{"compound": "Os (0001) deposited on C-ended MoC (0001)", "method": "r2SCAN+rVV10", "ideal work of separation (W_sep) [J m⁻²]": 6.57, "interfacial work of adhesion (bounded above by 2γ of the metal) [J m⁻²]": 6.57, "Young–Dupré contact angle [deg]": 36.6, "equilibrium interface separation deq [angstrom]": 1.41}
{"compound": "Fm-3m LaMg3(100) on Fm-3m CaO(100)", "method": "r2SCAN+rVV10", "remark": "this method failed a lab check: work of separation", "separation work [J m⁻²]": 0.895}
{"compound": "cubic NaCl (100) deposited on tetragonal K₂MgH₄ (001)", "method": "r2SCAN+rVV10", "separation work [J m⁻²]": 0.422, "shortest distance across the interface [angstrom]": 2.75, "potential step due to the interface dipole [eV]": 0.819}
{"compound": "cubic BaMoO₃ (100) deposited on trigonal Te (10-10)", "method": "r2SCAN+rVV10", "remark": "this method failed a lab check: work of separation", "separation work [J m⁻²]": 1.07}
{"compound": "tetragonal SnO₂ (110) deposited on cubic SiC₂N₄ (110)", "method": "r2SCAN+rVV10", "separation work [J m⁻²]": 0.208, "shortest distance across the interface [angstrom]": 2.10, "potential step due to the interface dipole [eV]": 2.65}
{"compound": "hexagonal LaGa₂ (0001) deposited on orthorhombic BaCu₂Se₂ (101)", "method": "r2SCAN+rVV10", "remark": "this method failed a lab check: work of separation", "separation work [J m⁻²]": 1.82}
{"compound": "Pmmn Cu3Al(021) on Fm-3m SrF2(111)", "method": "r2SCAN+rVV10", "remark": "this method failed a lab check: work of separation", "separation work [J m⁻²]": 0.591}
{"compound": "hexagonal Ti₃Se₄ (10-10) deposited on cubic NaBr (110)", "method": "r2SCAN+rVV10", "remark": "this method failed a lab check: work of separation", "separation work [J m⁻²]": 0.531}
{"compound": "Fd-3m Si(100) on Cc Cu2SiS3(010)", "method": "r2SCAN+rVV10", "separation work [J m⁻²]": 1.10, "shortest distance across the interface [angstrom]": 2.22, "potential step due to the interface dipole [eV]": -0.185}
{"compound": "cubic InP (110) deposited on tetragonal AlInAs₂ (100) [zincblende (110)]", "method": "r2SCAN+rVV10", "separation work [J m⁻²]": 1.82, "shortest distance across the interface [angstrom]": 2.37, "potential step due to the interface dipole [eV]": -0.0991}
{"compound": "cubic V₃Sn (110) deposited on cubic SrTiO₃ (110)", "method": "r2SCAN+rVV10", "remark": "this method failed a lab check: work of separation", "separation work [J m⁻²]": 2.62}
{"compound": "Rh (001) deposited on MgO (001)", "method": "r2SCAN+rVV10", "remark": "this method failed a lab check: a work of adhesion's change between two substrates", "ideal work of separation (W_sep) [J m⁻²]": 1.11, "interfacial work of adhesion (bounded above by 2γ of the metal) [J m⁻²]": 1.11, "Young–Dupré contact angle [deg]": 130}
{"compound": "cubic TiN (100) deposited on orthorhombic Sr₂Nb₂O₇ (010)", "method": "r2SCAN+rVV10", "remark": "this method failed a lab check: work of separation", "separation work [J m⁻²]": 1.33}
{"compound": "Fd-3m Si(110) on P213 RuSi(110)", "method": "r2SCAN+rVV10", "separation work [J m⁻²]": 3.18, "shortest distance across the interface [angstrom]": 2.37, "potential step due to the interface dipole [eV]": -0.225}
{"compound": "Pnma IrGe(001) on F-43m GaP(100)", "method": "r2SCAN+rVV10", "remark": "this method failed a lab check: work of separation", "separation work [J m⁻²]": 2.48}
{"compound": "orthorhombic Mo₂C (010) deposited on cubic Li₂Te (111)", "method": "r2SCAN+rVV10", "remark": "this method failed a lab check: work of separation", "separation work [J m⁻²]": 1.41}